DFT results

PBEsol gives PbCo4Fe2Si (R-3m) (+0.5% equibiaxial strain in (0001)) a magnetization M of 1.19 μB/atom.